Task: estimate the rev-vdW-DF2 result for HCN adsorbed on the N-precovered (12.1 nm⁻²), Al/Sc-terminated Al3Sc(111) surface (1.16 nm² of surface per periodic cell) (remark: the surface itself rearranges; the layer has a lower arrangement that the search missed; may include a further rebuilding of the surface).
Answer: shortest bond from adsorbate C to surface Al 2.00 Å, shortest bond from adsorbate C to surface Sc 2.65 Å, shortest bond from adsorbate N to surface Al 1.91 Å, shortest bond from adsorbate N to surface Sc 2.09 Å, C-H bond length within the adsorbate 1.11 Å and C-N bond length within the adsorbate 1.55 Å

Q: What does rev-vdW-DF2 give for CH3C(CH2)CH3 on the Al/Cu-terminated (101) facet of the θ phase of CuAl2?
A: The shortest bond from adsorbate C to surface Al is 2.53 Å and the longest C-C bond length within the adsorbate is 1.49 Å.

Task: estimate the rev-vdW-DF2 result for CH3CCHC(CH3)O adspecies on the Al termination of NiAl(100).
Answer: shortest bond from adsorbate C to surface Al 2.03 Å, shortest bond from adsorbate O to surface Al 1.81 Å, longest C-C bond length within the adsorbate 1.53 Å and C-O bond length within the adsorbate 1.32 Å